Computed values

Within DFT (r2SCAN), an O atom (bonded to 2 Ga and 1 Zn; 2.59 Å from the defect) at an O vacancy holding one H (charge +1; as H on metal; the missing O was bonded to 1 Ga and 2 Zn; nearest metals Ga at 1.7 Å, Zn at 1.8 Å, Zn at 2.4 Å, Zn at 3.3 Å and Zn at 3.4 Å) in amorphous InGaZnO4 with a low mass density of 5.53 g cm⁻³ (remark: not checked against measurements; a learned potential made the glass; without the cell's charged background, about 0.2 eV higher per unit of positive charge; with the core hole its sign may differ) is found to have an initial-state O 1s binding energy relative to the average for oxygen in the defect-free film of 0.32 eV and an initial-state O 1s core-level binding energy shift relative to the same atom in the defect-free structure of -0.09 eV.